rev-vdW-DF2 run on AlCl3 adsorption on NiAl(110) terminated by both Al and Ni, bearing 3.0 preadsorbed ethylcyclopentadienyl ligands per nm², periodic surface cell of 1.64 square nanometres (remark: this method missed its lab check on clean surfaces; the clean surface's cell may differ in width; it binds differently on the clean surface) finished: coverage-induced change in adsorption energy from the clean surface (positive if weaker) = 0.26 eV